Calculated properties

With r²SCAN+rVV10, we obtain for the etch step (*O)3Si(OH) + HCl(g) → (*O)3SiCl + H2O(g) (HCl replacing OH) on noncrystalline SiO₂ with a mixed termination of Me3SiO (2.1 per nm²) and OH (2.1 per nm²) (at the Si that starts bonded to O at 1.60, O at 1.61, O at 1.62 and O at 1.65 Å, whose 1.62 Å bond breaks, 1.45 nm² cell) (remark: not checked against measurements; one patch of a glass that a learned potential made; one site of one small amorphous model) an energy change on adsorption of the intact reactant (negative if bound) of -0.33 eV, a net energy change from isolated reactants to isolated products of 0.37 eV, an energy of the adsorbed products relative to the separated reactants of 0.37 eV and an E_des of the gaseous product of 0.00 eV.